* Li1 Sb1 Se2, 2D sheet, +1% in-plane biaxial strain: TPSS calculated HOMO-LUMO gap 0.132 eV
* As5 Ga8 In2 Sb5 (space group P1), Al dopant on a Ga site (AlGa) (site 1 of 8), substitution level 1/16: PBEsol calculated HOMO-LUMO gap 0.027 eV
* In5GaAlN7 (space group R3m): LDA calculated HOMO-LUMO gap 0.000 eV
* As5 Ga1 In4 (space group Cm), neutral interstitial O atom (O_i), 30-atom supercell: WC calculated HOMO-LUMO gap 0.000 eV
* graphite (carbon) (space group P63/mmc), neutral interstitial H atom (H_i), 36-atom supercell: B3LYP calculated HOMO-LUMO gap 0.000 eV, net spin magnetization integrated over the cell 1 μB, largest single-site spin moment (m_max) 0.080 μB
* WMo3S4Se4 (space group Pm), neutral Mo-on-Se antisite (site 2 of 4), 24-atom cell: PBE calculated HOMO-LUMO gap 0.000 eV
* ZrSnSe4, Ga substituting for Sn in a sheet, 1 in 6: PBE calculated HOMO-LUMO gap 0.000 eV
* As3 B12 Bi1 P6 Sb2 (space group Pm), neutral B vacancy (VB) (site 4 of 9), 24-atom supercell: rSCAN calculated HOMO-LUMO gap 0.000 eV
* B1 C17, 2D sheet: PBE (remark: doubtful: the moment doesn't fit the electron count, so bands are partly filled on this k-mesh) calculated HOMO-LUMO gap 0.000 eV
* Rh1 S4 Sb1, Bi dopant on a S site (BiS) (next to 3 Rh) in a sheet, dopant: Bi, 6.25%: PBE calculated HOMO-LUMO gap 0.000 eV
* SnPtS4 (space group P-3m1), As substituting for S (next to 3 Pt), 1 in 16: PBE+D3(BJ) calculated HOMO-LUMO gap 0.000 eV
* YPtBi (yttrium platinum bismuthide) (space group F-43m), neutral Y vacancy (VY), 24-atom supercell: PBEsol calculated HOMO-LUMO gap 0.000 eV
* Hg1 Se2 Zn1 (space group R3m): PBEsol calculated HOMO-LUMO gap 0.000 eV
* SiGe3N4O2 (space group P1), C substituting for N (site 2 of 4), 1 in 12: HSE06@PBE calculated HOMO-LUMO gap 2.708 eV, net spin magnetization integrated over the cell 1 μB, largest single-site spin moment (m_max) 0.256 μB
* AgCuIn2Te4 (space group I-4), Pb substituting for In (site 1 of 2), 1 in 8: TPSS calculated HOMO-LUMO gap 0.000 eV
* Sb4 Se3 Te3, P dopant on a Se site (PSe) (site 3 of 3) in a sheet, substitution level 1/6: r2SCAN calculated HOMO-LUMO gap 0.000 eV
* GeSi3 (space group P3m1), neutral Si vacancy (next to 3 Ge and 1 Si), under -1.5% of biaxial strain in the (0001) plane, 36-atom cell: GFN1-xTB (tight binding) calculated HOMO-LUMO gap 0.000 eV
* Nb2 P3 Ta1 (space group Fdd2): rev-vdW-DF2 calculated HOMO-LUMO gap 0.000 eV
* In2S3 (space group R-3c), Pb substituting for In, 1 in 12: LDA calculated HOMO-LUMO gap 0.000 eV
* As1 In3 Sb2 (space group Cm), neutral As vacancy (VAs), +2.25% biaxial strain in the (001) plane, 30-atom supercell: LDA calculated HOMO-LUMO gap 0.000 eV
* zinc-blende indium(III) nitride: WC calculated HOMO-LUMO gap 0.000 eV
* In2 S6 Zn3 (space group P3m1): optB88-vdW calculated HOMO-LUMO gap 0.055 eV
* C1 In2 S1 (space group R3m): revPBE calculated HOMO-LUMO gap 0.000 eV
* S1 Te1 W1 (space group P-6m2): r2SCAN calculated HOMO-LUMO gap 0.023 eV